DFT results

| crystal | case | method | remark | ²⁷Al C_Q [MHz] |
|---|---|---|---|---|
| wurtzite AlN | B_Al-Ga_Al pair, charge +1, spin 1/2, about C1 symmetry, nucleus: Al with 4 N at 1.86 to 1.88 Å, 1.88 Å from the atom with the most spin, the higher in isotropic coupling's size of 2 such | PBEsol on HSE06 geometries | the sign means little, as η is near 1 | -3.30 |